Simulation summary

crystal & symmetry & system & method & remark & result \\
\hline
In5P3As2 (11-20) surface & R-3m & thickness t = 7.8 Å & hybrid DFT (HSE06) & doubtful: it includes the strain energy of another functional's geometry & surface energy γ 0.55 J m⁻² \\
chalcopyrite copper thiogallate & - & Cu-site Al, 1 out of 10 & PET-OMAD-S (machine-learned potential) & - & substitution energy 0.63 eV \\
Mo3TaSe7Te & Cm & neutral vacant Mo site (next to 6 Se), 24-atom simulation cell & r2SCAN+rVV10 & - & mean outward displacement of first-shell atoms from the defect site 0.060 Å; maximum atomic displacement in the host lattice 0.228 Å \\
Mn3Ga2Al & Cmmm & (100) surface, 7.6 Å film & HISS & doubtful: it includes the strain energy of another functional's geometry & surface energy γ 0.69 J m⁻² \\
In2AuTi & P4/mmm & neutral vacant Au site, 32-atom supercell, elemental reference states & DFT (PBEsol) & - & E_form 1.40 eV \\
GaAl5NP3As2 & Pm & - & PET-MAD-S 1.6 (machine-learned potential) & - & ΔEf -0.61 eV atom⁻¹ \\
stannite copper zinc tin sulphide & - & Cu-site Pt, 1 out of 10 & DFT (r2SCAN) & - & a-axis lattice constant 5.406 Å; cell length c 10.92 Å; average distance from the dopant site to its 4 nearest neighbors 2.365 Å; ΔV_atom/V_atom 0.633 % \\
Ti2WSiC4 & P3m1 & W-site Ta, 1 out of 4 & DFT (r2SCAN) & - & density of states within about 0.4 eV of the Fermi energy 0.249 states/eV per atom \\